With r²SCAN, we obtain for an H atom (of a hydroxyl; nearest O at 0.975 and 2.35 Å; its O has In at 2.30 Å (which has 6 O), In at 2.31 Å (6 O)) at interstitial H (charge -1; as a hydroxyl; nearest metals In at 2.7 Å, In at 2.8 Å, Zn at 2.9 Å, In at 3.2 Å and In at 3.3 Å) in a-InGaZnO (In:Ga:Zn = 10:1:1) (remark: such values missed their lab check, which had only other elements; a learned potential made the glass; it may ionize in a larger cell; metals trap two of the electrons, and in HSE06 such forms are almost never as stable as charge +1) a ²H NMR quadrupolar coupling parameter C_Q of 0.280 MHz and an electric field gradient asymmetry parameter of 0.06.
Calculations on an H atom (of a hydroxyl; nearest O at 1.001 and 1.65 Å; its O has Zn at 1.94 Å (which has 4 O), In at 2.07 Å (6 O)) at interstitial H (charge +1; as a hydroxyl; nearest metals Zn at 2.4 Å, Zn at 2.5 Å, In at 2.6 Å, In at 2.9 Å and Zn at 2.9 Å) in amorphous In-Zn oxide (In:Zn = 1:3) with r²SCAN (remark: such values missed their lab check, which had only other elements; a learned potential made the glass; includes a lasting rearrangement of the glass) yield a ²H NMR quadrupolar coupling parameter C_Q of 0.189 MHz and an electric field gradient asymmetry parameter of 0.08.
With r²SCAN, we obtain for an H atom (neighbours Ga at 1.59 Å (which has 3 O), Ga at 1.78 Å (4 O); nearest O at 2.31 and 2.48 Å) at an O vacancy holding two H (charge 0; as two H on metals; the missing O was bonded to 3 Ga; nearest metals Ga at 1.7 Å, Ga at 1.9 Å, Ga at 2.0 Å, Ga at 3.2 Å and Zn at 3.2 Å) in amorphous GaZnO_x (Ga/Zn = 5/1) (remark: such values missed their lab check, which had only other elements; a learned potential made the glass; includes a lasting rearrangement of the glass) a ²H NMR quadrupolar coupling parameter C_Q of 0.102 MHz and an electric field gradient asymmetry parameter of 0.12.
Calculations on an H atom (neighbours Ga at 1.58 Å (which has 3 O), Ga at 2.10 Å (4 O); nearest O at 2.48 and 2.59 Å) at an O vacancy holding one H (charge +1; as H on metal; the missing O was bonded to 2 Ga and 1 Zn; nearest metals Ga at 1.7 Å, Zn at 2.2 Å, Ga at 2.2 Å, Zn at 2.8 Å and Ga at 3.2 Å) in a-InGaZnO (In:Ga:Zn = 2:3:1) with r²SCAN (remark: such values missed their lab check, which had only other elements; a learned potential made the glass; includes a lasting rearrangement of the glass) yield a ²H NMR quadrupolar coupling parameter C_Q of 0.082 MHz and an electric field gradient asymmetry parameter of 0.10.